Simulation summary

compound; space group; functional; remark; formation energy per atom [eV per atom]
Ta2V; P4/nmm; DFT-HSE06; -; 0.03
Pb4Se3Te; C2/m; DFT-HSE06; -; -0.56
Co2CuY2; Immm; PET-OMat-S (machine-learned potential); -; -0.20
Mg3Hf3Ni5Pd; Cmm2; SOGGA; -; -0.38
Cd2Hg2SSe2Te; C2; DFT-HSE06; -; -0.50
Hg4S3Se; Pmm2; PET-MAD-S 1.6 (machine-learned potential); -; -0.23
Sb2Ta; Immm; r²SCAN+SOC; doubtful: it includes the strain energy of another functional's geometry; 0.53
CdCu2PbS2Se2; C2; optB88-vdW; doubtful: it includes the strain energy of another functional's geometry; -0.36
BiLaO6Sc2; Imm2; DFT-r2SCAN; -; -3.16
Mg2S3Se2Zn3; R3m; r²SCAN+D3(BJ); doubtful: it includes the strain energy of another functional's geometry; -1.18
CaLaSe2; P4/mmm; DFT-HSE06; doubtful: it includes the strain energy of another functional's geometry; -2.16
HNaTeZn; R-3m; PET-OMat-S+D3(BJ) (machine-learned potential); -; -0.44